Computed values

r2SCAN-L run on B2 RhAl in Pm-3m finished: volume per atom = 13.4 A^3/atom
LDA run on SnSi₃ in P-4m2, +3% uniaxial deformation along [100] finished: strain energy Es = 7.566 meV per atom, σ (uniaxial, tension positive) = 3.414 GPa
HISS run on MgZnS2 in I-42d, +3% uniaxial strain along [110], other dimensions held (remark: without LO-TO splitting) finished: maximum zone-center phonon frequency (no LO-TO splitting) = 342 cm^-1
PBEsol run on lithium thioantimonate in I-42m finished: static dielectric constant = 7.1